Simulation summary

Q: What does vdW-DF-C09 give for W substituting for Zn (4-fold site) in Zn₂Mo₃O₈ (P6₃mc) (1/4 substitution) (remark: doubtful: a label or description may not fit the structure that was computed)?
A: The theoretical occupied-unoccupied gap is 0.000 eV.